Calculated properties

* InSiO3 (space group P-31m), -3% uniaxial strain along [1-100], other dimensions held: mBJ effective mass of electrons 0.47 m_e
* Mn3Co4Pt (space group P-4m2): SevenNet-0 (machine-learned potential) G_VRH 39.50 GPa, Hill-averaged Young's modulus 107.1 GPa, c11 147.2 GPa, c12 120.1 GPa, c13 108.0 GPa, c33 143.4 GPa